Computed values

r2SCAN meta-GGA run on H6AlO4I (C2/c), Al-site Ge, 1 out of 4 finished: substitution energy = 6.42 eV
PET-OMat-S (machine-learned potential) run on RuS, neutral Ru vacancy in a sheet, 36-atom cell, Ru-rich growth conditions finished: E_form = 0.87 eV